Simulation summary

hybrid DFT (HSE06) gives KTeSe in C2/c, #15 a calculated least direct gap of 1.26 eV. derived from HSE06 and from r2SCAN's bands fitted to HSE06's (with spin-orbit coupling) predicts that wurtzite zinc monosulfide in P6_3mc, #186 (temperature: 300, bands: hse06, carriers: holes, doping: 19) has a calculated band gap with spin-orbit coupling of 3.33 eV. In experiments on it, the band gap is 3.91 eV (2H, 2 K, gap at Gamma). DFT (r2SCAN) gives schafarzikite-type MgSb2O4 an energy of formation of -1.91 eV/atom. hybrid DFT (HSE06) gives CuCd2GaTe4 in I-42m, #121 a volume of 31.4 Å³/atom. r2SCAN+rVV10 predicts that Li2BaCaBi2 in P-3m1, #164 has an energy of formation of -1.01 eV/atom. DFT (r2SCAN) gives LiAuZn in P3m1 a volume of 14.9 Å³/atom. r2SCAN+rVV10 gives ThZn4 in I4/mmm an energy of formation of -0.33 eV/atom. DFT (r2SCAN) gives ScH3 in Pm-3n an energy of formation of -0.50 eV/atom.